Computed values

We ran HSE06 on amorphous Ge–Se–S (33 at.% Ge, 56.3 at.% Se and 10.7 at.% S) (remark: a learned potential made the glass) and found that its theoretical bandgap without tail states is 2.30 eV.
We ran r2SCAN on amorphous Ta51Nb49 oxide (remark: a learned potential made the glass) and found that its ε(0) is 21.9.
When amorphous Ga95Zn5 oxide is calculated with r2SCAN (remark: a learned potential made the glass), the ε(0) is 11.5.
When amorphous Sn–Ge–Te–Se (6 at.% Sn, 21 at.% Ge, 38 at.% Te and 35 at.% Se) is calculated with r2SCAN with HSE06's shift (remark: a learned potential made the glass; this method failed a lab check: Tauc gap, between like materials), the theoretical optical band gap (Tauc) is 0.823 eV.
When amorphous TaAlHfOx (Ta:Al:Hf = 65:20:15) is calculated with r2SCAN with HSE06's shift (remark: a learned potential made the glass), the theoretical optical band gap (Tauc) is 4.83 eV and the index of refraction at 633 nm is 2.001.
We ran r2SCAN with HSE06's shift on amorphous HfNbSiOx (Hf:Nb:Si = 66:20:14) (remark: a learned potential made the glass) and found that its theoretical optical band gap (Tauc) is 4.44 eV and its index of refraction at 633 nm is 2.029.
When amorphous TaHfSiOx (Ta:Hf:Si = 61:21:18) is calculated with r2SCAN+rVV10 (remark: a learned potential made the glass), the mass density ρm is 7.000 g cm⁻³, the Young's modulus is 93.6 GPa, the average cation coordination number is 5.41, the average bond length d_avg is 1.937 Å and the energy of formation ΔEf is -3.13 eV/atom.
When amorphous AlTiHfOx (Al:Ti:Hf = 69:16:15) is calculated with r2SCAN (remark: a learned potential made the glass), the ε(0) is 12.6.